* orthorhombic ReHo2B6 (Pbam): r²SCAN density of states at the Fermi level with spin-orbit coupling 0.18 per eV per atom
* orthorhombic OsTmB2 (Pnma): r²SCAN density of states at the Fermi level with spin-orbit coupling 0.31 per eV per atom
* tetragonal AlZnPt6 (P4/mmm): r²SCAN density of states at the Fermi level with spin-orbit coupling 0.78 per eV per atom, cohesive energy including spin-orbit coupling 5.01 eV/atom
* Tl2Hg2RhO6 (C2/m): r²SCAN density of states at the Fermi level with spin-orbit coupling 0.20 per eV per atom
* orthorhombic Zn2Pt2RhMgY3 (Amm2): r²SCAN density of states at the Fermi level with spin-orbit coupling 0.53 per eV per atom, cohesive energy including spin-orbit coupling 4.52 eV/atom
* Ca2MgPt2Ga3 (Cm): r²SCAN density of states at the Fermi level with spin-orbit coupling 0.41 per eV per atom
* orthorhombic MoThB4 (Cmmm): r²SCAN density of states at the Fermi level with spin-orbit coupling 0.32 per eV per atom
* HfZnGaAl (Pmmm): r²SCAN density of states at the Fermi level with spin-orbit coupling 0.23 per eV per atom
* trigonal SnAu6Ca2 (P-3m1): r²SCAN density of states at the Fermi level with spin-orbit coupling 0.32 per eV per atom
* hexagonal SnIrHo (P-62m): r²SCAN density of states at the Fermi level with spin-orbit coupling 0.61 per eV per atom
* Y6Ni2Au (Immm): r²SCAN density of states at the Fermi level with spin-orbit coupling 1.00 per eV per atom
* orthorhombic SnInBa (Imm2): r²SCAN density of states at the Fermi level with spin-orbit coupling 0.12 per eV per atom
* cubic Pt6SrP2 (Pa-3): r²SCAN density of states at the Fermi level with spin-orbit coupling 0.34 per eV per atom
* orthorhombic PdIr2V (Amm2): r²SCAN density of states at the Fermi level with spin-orbit coupling 0.67 per eV per atom
* Au2ZnAl (C2/m): r²SCAN density of states at the Fermi level with spin-orbit coupling 0.23 per eV per atom
* monoclinic GaPt3Fe (C2/c): r²SCAN density of states at the Fermi level with spin-orbit coupling 0.42 per eV per atom
* trigonal Tl2GeAs2Te6 (P-3): r²SCAN+rVV10 density of states at the Fermi level with spin-orbit coupling 0.09 per eV per atom
* tetragonal Pd2BaGeSb (P4/nmm): r²SCAN density of states at the Fermi level with spin-orbit coupling 0.53 per eV per atom
* UCo2Ge2 (C2/m): r²SCAN density of states at the Fermi level with spin-orbit coupling 0.72 per eV per atom
* monoclinic Zr2NpSr3N6 (C2/m): r²SCAN density of states at the Fermi level with spin-orbit coupling 0.11 per eV per atom
* PrOs2 (P63/mmc): r²SCAN density of states at the Fermi level with spin-orbit coupling 0.97 per eV per atom
* Mg3IrSi3 (C2/m): r²SCAN density of states at the Fermi level with spin-orbit coupling 0.27 per eV per atom, cohesive energy including spin-orbit coupling 3.99 eV/atom
* Na2NbReO6 (P21/c): r²SCAN density of states at the Fermi level with spin-orbit coupling 0.24 per eV per atom
* orthorhombic SnRbGeTe3 (Cmcm): r²SCAN+rVV10 density of states at the Fermi level with spin-orbit coupling 0.18 per eV per atom